{"formula": "Zn3Cd5SeTe7", "sg": "Pmm2", "xc": "WC", "remark": "doubtful: it includes the strain energy of another functional's geometry", "enthalpy of mixing ΔH_mix from the Pmm2 end members Zn8SeTe7 and Cd8SeTe7 [meV/atom]": 8.798}